First-principles data

Calculations on K2Pb3P in R-3m with r2SCAN yield a volume of 31 A^3/atom.
With r2SCAN, we obtain for rock-salt CNb in Fm-3m, No. 225 a bulk modulus B0 of 312 GPa. Experimentally, CNb (Fm-3m) has a bulk modulus of 296 GPa.